Si₀.₅Ge₀.₅(100)-(2×1) surface, each dimer atom capped by one H, etch step (*Ge)2(*SiH)GeF + HF(g) + H2O(g) → (*Ge)(*SiH)GeF2 + *GeH + H2O(g) (HF breaking the Ge-Ge back bond, with H2O as the proton's relay), periodic surface cell, 1.22 nm² in area by transition-state theory on r2SCAN+rVV10 (remark: this method missed its lab check on barriers; one random arrangement of the alloy) → log10(k/s⁻¹) from the adsorbed state at 25 °C -12.5, log10(k/s⁻¹) from the adsorbed state at 250 °C -2.1, log10(k/s⁻¹) from the adsorbed state at 600 °C 3.4